First-principles data

Within r²SCAN+U, the (101) surface plane of magnesium nickel oxide MgNiO2 (space group I41/amd) (outermost layer NiO, subsurface MgO, from the bulk band edges) is found to have an electron affinity of 1.93 eV.

Within r²SCAN+rVV10, YSBr (space group Pmmn) is found to have a formation energy of -2.30 eV/atom.

Within r²SCAN, the (210) surface of TiIrSi (space group Pnma) (ending in Si over Ti) is found to have an outer atoms move out from slab middle (Si) of 0.01 Å.

The (110) surface plane of CdSiN2 (space group I-42d) (outermost layer N, subsurface CdSi, from the bulk band edges) was studied in HSE, where its electron affinity equals 3.41 eV.

The (110) surface plane of rubidium manganese hydride Rb3MnH5 (space group I4/mcm) (outermost layer half a layer of Rb2H2, subsurface Rb) was studied in r²SCAN, where its surface energy equals 0.34 J/m2.

Within RPA+ on HSE06's orbitals, diffusion of the C_N-V_N complex in hexagonal boron nitride (net charge 0) (remark: this method missed its lab check) is found to have a migration barrier (in all three dimensions) of 6.05 eV.

Interstitial Mg in wurtzite GaN (space group P63mc) was studied in DD-RSH-CAM (remark: further charges may be stable), where its transition level above valence band (+2/+1) equals 3.52 eV, its transition level below conduction band (+2/+1) equals 0.11 eV, its transition level above valence band (+1/0) equals 3.60 eV and its transition level below conduction band (+1/0) equals 0.03 eV.

Within r²SCAN with HSE06 band edges, substitutional Cl on the S site (Cl_S) in cooperite (platinous sulfide) (in the growth regime where the defect forms most readily) (remark: further charges may be stable) is found to have a formation energy with Fermi level in mid gap of 1.49 eV.

H migration by the interstitial mechanism in CaF2 (space group Fm-3m) (fluorite-type, charge -1) was studied in r²SCAN, where its migration barrier (in all three dimensions) equals 0.60 eV.

Within HSE, substitutional Ti on the Si site (Ti_Si) in 4H-carborundum (space group P63mc) is found to have a net spin moment (charge 0) of 0 μB and a net spin moment (charge -1) of 1 μB.

Within HSE, Mg2Al2Se4S (space group P-3m1) is found to have a theoretical layer band gap of 2.54 eV.

Substitutional Li on the Cd site (Li_Cd) in silver cadmium gallium sulfide AgCd2GaS4 (space group Pmn21) was studied in r²SCAN with HSE06 band edges, where its transition level above valence band (0/-1) equals 0.49 eV and its transition level below conduction band (0/-1) equals 1.73 eV.

Within r²SCAN+U, the (211) surface plane of calcium iron titanium oxide CaFe3Ti4O12 (space group Im-3) (outermost layer O, subsurface O and Fe2Ti2O2, from the bulk band edges) is found to have an electron affinity of 3.34 eV.

Within r²SCAN, the (10-11) surface plane of Sr-Hg compound SrHg3 (space group P63/mmc) (outermost layer Hg, subsurface Sr) is found to have a tensile surface stress averaged over directions of 0.6 N/m.

Within HSE, Al on Ge's site in MgGeN2 (space group Cm) (site 2a at 0.75 0 0.27) (remark: further charges may be stable) is found to have a transition level above valence band (0/-1) of 0.39 eV and a transition level below conduction band (0/-1) of 2.36 eV.

Substitutional Sr on the Ag site (Sr_Ag) in AgK2Sb3O9 (space group Pn-3) was studied in r²SCAN with HSE06 band edges, where its transition level above valence band (+1/0) equals 2.86 eV and its transition level below conduction band (+1/0) equals 0.05 eV.

Within r²SCAN, the (11-20) surface plane of manganese ruthenium zinc phosphide Mn3Ru3ZnP4 (space group P-6m2) (outermost layer P, subsurface Ru) is found to have a moment within spheres of topmost atoms (Mn) of 3.41 μB.

Within r²SCAN+rVV10, the (112) surface plane of barium palladium gold antimonide Ba2Pd3AuSb4 (space group P-4m2) (outermost layer PdSb, subsurface Ba2PdAuSb2) is found to have a surface energy of 0.82 J/m2.

Within r²SCAN+U, the (111) surface plane of barium cobalt uranium oxide Ba2CoUO6 (space group Fm-3m) (outermost layer half a layer of Co, subsurface BaO3) is found to have a surface energy of 0.90 J/m2.

Within r²SCAN with HSE06 band edges, Na on Sr's site in LiSr2(CN2)Br3 (space group Fd-3m) (remark: further charges may be stable) is found to have a transition level above valence band (0/-1) of 1.28 eV and a transition level below conduction band (0/-1) of 3.94 eV.

Substitutional vanadium on the Cu site in copper mercury aluminum selenide CuHg2AlSe4 (space group I-4) (in the growth regime where the defect forms most readily) was studied in r²SCAN+rVV10 with HSE06 band edges (remark: further charges may be stable), where its formation energy with Fermi level in mid gap equals 1.14 eV.

the tantalum tungsten telluride TaWTe4 (space group Cm) was studied in r²SCAN+rVV10, where its theoretical layer band gap equals 0.00 eV.

The (001) surface of LuPd2Si2 (space group I4/mmm) (ending in half a plane of Lu over Si) was studied in r²SCAN, where its outer atoms move out from slab middle (Lu) equals -0.37 Å.

TmAcWO6 (space group P312) was studied in r²SCAN, where its formation energy equals -3.27 eV/atom.